short-circuited Pt(111)/Hf₀.₅Zr₀.₅O₂(111)/Pt(111) capacitor with the film in the ferroelectric Pca2_1 phase, 6 cation planes thick, ordered alloy, fcc Pt strained to fit the film, abrupt single-domain model, polarization counted from cubic fluorite, with 1/2 N added for each outermost cation at its top interface, polarized toward the top interface / r2SCAN+rVV10 (remark: not checked against measurements; an electrode reconstructed) / E⊥ in the film (normal to the film plane, negative if opposing P): -2.0 MV/cm
ferroelectric o-phase (Pca21) Hf₀.₅Zr₀.₅O₂ (001) layer between two grounded W (110) contacts, 8 cation planes thick, ordered alloy, bcc W strained to fit the film, abrupt single-domain model, polarization counted from cubic fluorite, with 1/2 O added and 1/2 H added for each outermost cation at its top interface, polarized away from the top interface / LDA on r2SCAN+rVV10 geometries (remark: not checked against measurements) / E⊥ in the film (normal to the film plane, negative if opposing P): 2.1 MV/cm